Task: estimate the HSE06 result for monoclinic manganese aluminum oxide Mn₃AlO₆ in C2/m, #12.
Answer: theoretical Eg 0.0 eV

Q: What does HSE06 give for triclinic RbSb₂Se₄ in P1̄, #2?
A: The theoretical Eg (direct) is 1.99 eV, the theoretical fundamental gap including spin–orbit effects is 1.57 eV and the theoretical direct band gap with SOC is 1.95 eV.

Task: estimate the r2SCAN result for monoclinic La₄CrOS₆ in Cm, #8.
Answer: density of states effective mass for electrons 1.8 m_e, effective density of states at the conduction band edge at 300 K 6.2e+19 cm^-3, energy offset of the next same-spin conduction band 0.92 eV, spin splitting between the conduction band edges 0.10 eV, hole effective mass 2.4 m_e and hole density-of-states effective mass 1.5 m_e

Task: estimate the r2SCAN result for C15 CeOs₂.
Answer: interband part of Im ε(ω) at a photon energy of 3 eV 23 and interband part of Im ε(ω) at a photon energy of 5 eV 11

Task: estimate the r2SCAN result for Ca4ZnAl3 in Pmm2.
Answer: reflectance at 450 nm 60 %, reflectance at 550 nm 57 %, reflectance at 633 nm 64 % and reflectance at 650 nm 65 %

Task: estimate the r2SCAN result for PbPrO2Cl in P21/m.
Answer: V/N 22 Å3/atom

Task: estimate the r²SCAN+rVV10 result for Ba2Ag4SnBi3 in P-4m2.
Answer: enthalpy of formation -0.5 eV atom⁻¹

Q: What does r2SCAN give for hexagonal iron niobium sulfide FeNb₄S₈ in P6₃/mmc, #194?
A: The DOS(EF) is 0.35 per eV per atom.

Q: What does r2SCAN give for HfPd2Zn in Fm-3m?
A: The Re εr at 633 nm wavelength is -2.8 and the imaginary dielectric function ε2(633 nm) is 4.5.

Q: What does r²SCAN+U give for triclinic Na₄NiPoO₆ in P1̄, #2?
A: The enthalpy of formation is -1.5 eV atom⁻¹.

Q: What does r²SCAN+rVV10 give for C22H24N2O8 in P-1?
A: The main component Vzz of the EFG tensor at N is -8.22 ×10²¹ V/m², the EFG asymmetry (N) is 0.30, the magnitude of the N quadrupole coupling constant is 4.06 MHz and the highest NQR transition frequency for N is 3.35 MHz.

Q: What does r²SCAN+rVV10 give for rhombohedral palladium gold telluride Pd₃Au₃Te₈ in R3̄m, #166?
A: The average interband contribution to Im(ε) in the 800–2500 nm range is 40.